InGa2P3 in Imm2, (010)-oriented surface, 17.7 Å film
functional: PBE
calculated minimum direct band gap: 1.496 eV